Calculated properties

We ran PBEsol on a neutral vacant Hf site (VHf) (site 2 of 3) in Hf₂TiN₂O₃ (Amm2) (48-atom supercell) (remark: doubtful: the moment doesn't fit the electron count, so bands are partly filled on this k-mesh) and found that its total magnetic moment per cell is 1.888 μ_B and its maximum site-projected spin moment is 0.314 μ_B.
We ran PBEsol on Ge substituting for Ga (next to 5 Ga) in CePdGa6 (P4/mmm) (1 in 24) (remark: doubtful: the cells may be in different spin or electronic states, so their differences needn't come from the stated change) and found that its total magnetic moment per cell is 1.758 μ_B.
When Br incorporated on the O sublattice (BrO) (4-fold site) in M-YNbO₄ (substitution level 1/16) is calculated with r2SCAN, the total magnetic moment per cell is 0.999 μ_B and the maximum site-projected spin moment is 0.630 μ_B.
We ran PBEsol on Ru incorporated on the Ti sublattice (RuTi) in karrooite (MgTi₂O₅) (substitution level 1/12) and found that its total magnetic moment per cell is 2 μ_B.
When Sc incorporated on the Ba sublattice (ScBa) (12-fold site) in Ba₃SrNb₂O₉ (barium strontium niobium oxide) (P-3m1) (substitution level 1/9) is calculated with LDA (remark: doubtful: the moment doesn't fit the electron count, so bands are partly filled on this k-mesh), the total magnetic moment per cell is 0.703 μ_B and the maximum site-projected spin moment is 0.040 μ_B.
We ran r2SCAN on a neutral vacant Zn site (VZn) (site 1 of 6) in ZnO (zinc oxide) (P3m1) (36-atom supercell) (remark: doubtful: the moment doesn't fit the electron count, so bands are partly filled on this k-mesh) and found that its total magnetic moment per cell is 1.456 μ_B and its maximum site-projected spin moment is 0.342 μ_B.
We ran rVV10 on a neutral vacant C site (VC) (site 2 of 2) in GeC (P2/m) (32-atom supercell) (remark: doubtful: the moment doesn't fit the electron count, so bands are partly filled on this k-mesh) and found that its total magnetic moment per cell is 1.099 μ_B and its maximum site-projected spin moment is 0.351 μ_B.
When In incorporated on the Mg sublattice (InMg) (4-fold site) in RbMg₄Sb₃ (rubidium magnesium antimonide) (R-3m) (substitution level 1/16) is calculated with PBEsol (remark: doubtful), the total magnetic moment per cell is 0.338 μ_B and the maximum site-projected spin moment is 0.052 μ_B.
When neutral antisite Sb on the Ag sublattice (SbAg) in FrRb₂Ag₃Sb₂ (francium rubidium silver antimonide) (R-3m) (32-atom supercell) is calculated with r²SCAN+rVV10 (remark: doubtful: the moment doesn't fit the electron count, so bands are partly filled on this k-mesh), the total magnetic moment per cell is 1 μ_B and the maximum site-projected spin moment is 0.309 μ_B.
We ran TASK on a neutral Pb vacancy (site 1 of 2) in NaScPb2O6 (R3) (30-atom cell) and found that its total magnetic moment per cell is 4 μ_B and its maximum site-projected spin moment is 0.946 μ_B.
We ran TASK on Re incorporated on the Mo sublattice (ReMo) (site 2 of 4) in a sheet of TiMo₄S₈Se₂ (substitution level 1/8) (remark: doubtful) and found that its total magnetic moment per cell is 0.333 μ_B and its maximum site-projected spin moment is 0.112 μ_B.
When Hf incorporated on the Zn sublattice (HfZn) in ZnTe (zinc telluride) (F-43m) (substitution level 1/16) is calculated with r²SCAN+rVV10, the total magnetic moment per cell is 2 μ_B and the maximum site-projected spin moment is 1.000 μ_B.
We ran PBEsol on Na incorporated on the Si sublattice (NaSi) in rutile-type SiO₂ (substitution level 1/16) (remark: doubtful: the moment doesn't fit the electron count, so bands are partly filled on this k-mesh) and found that its total magnetic moment per cell is 1.727 μ_B and its maximum site-projected spin moment is 0.194 μ_B.
When a neutral Cd vacancy in CsLiCdO2 (C2/m) (30-atom cell) is calculated with r2SCAN, the total magnetic moment per cell is 2 μ_B and the maximum site-projected spin moment is 0.421 μ_B.
We ran LDA on P incorporated on the Ge sublattice (PGe) in CaMgGe (calcium magnesium germanide) (P4/nmm) (substitution level 1/8) (remark: doubtful) and found that its total magnetic moment per cell is 0.294 μ_B and its maximum site-projected spin moment is 0.007 μ_B.
We ran rev-vdW-DF2 on the neutral H interstitial (Hᵢ) in 1T-CrTe₂ (27-atom supercell) (remark: doubtful) and found that its total magnetic moment per cell is 21.96 μ_B.
When a neutral vacant O site (VO) (site 2 of 2) in MnZnTi₂O₆ (manganese zinc titanium oxide) (R3) (40-atom supercell) is calculated with PBEsol, the total magnetic moment per cell is 20 μ_B and the maximum site-projected spin moment is 4.024 μ_B.
We ran r2SCAN on the neutral Cu interstitial (Cuᵢ) in BeCdZn₂S₄ (beryllium cadmium zinc sulfide) (R3m) (32-atom supercell) (remark: doubtful) and found that its total magnetic moment per cell is 0.259 μ_B and its maximum site-projected spin moment is 0.025 μ_B.
We ran PBEsol on Ni incorporated on the Au sublattice (NiAu) in Cs₅AuAs₂ (cesium gold arsenide) (R-3m) (substitution level 1/4) and found that its total magnetic moment per cell is 1 μ_B and its maximum site-projected spin moment is 0.612 μ_B.
When Sr substituting for Rb in Rb2CoS2 (Ibam) (1 in 12) is calculated with r2SCAN (remark: not the ground state), the total magnetic moment per cell is 17 μ_B and the maximum site-projected spin moment is 2.428 μ_B.
We ran r2SCAN on P substituting for O (next to 2 Ca and 4 Sr) in Sr3CaO4 (Pm-3m) (1 in 16) and found that its total magnetic moment per cell is 1 μ_B.
We ran PBEsol+D3(BJ) on F substituting for O (next to 3 Bi) in MgBi4O8 (P-1) (1 in 16) (remark: doubtful: the moment doesn't fit the electron count, so bands are partly filled on this k-mesh) and found that its total magnetic moment per cell is 0.666 μ_B and its maximum site-projected spin moment is 0.107 μ_B.
We ran LMBJ on the neutral H interstitial (Hᵢ) in post-perovskite NaZnF₃ (30-atom supercell) (remark: doubtful) and found that its total magnetic moment per cell is 1 μ_B.
We ran BEEF-vdW on W incorporated on the Nb sublattice (WNb) in LiSc₂NbO₆ (lithium scandium niobium oxide) (R3) (substitution level 1/4) and found that its total magnetic moment per cell is 0.999 μ_B.